Compound, Space group, System, Theory, Remark, Result
magnesium aluminium oxide spinel, Fd-3m, "Ge(Mg) defect, each chemical potential set to the energy per atom of the pure element", HSE06, not checked against measurements, E_form (EF at midgap) 4.06 eV; most stable charge state with the Fermi level at midgap 2 e; formation energy at the VBM for charge state +2 -3.12 eV; formation energy at the VBM for charge state 0 6.09 eV
wurtzite gallium mononitride, -, "Au(Ga) defect, each chemical potential set to the energy per atom of the pure element", HSE06, not checked against measurements, E_form (EF at midgap) 6.73 eV; most stable charge state with the Fermi level at midgap -1 e; formation energy at the VBM for charge state +1 5.96 eV; formation energy at the VBM for charge state 0 6.79 eV; formation energy at the VBM for charge state -1 8.34 eV; formation energy at the VBM for charge state -2 10.54 eV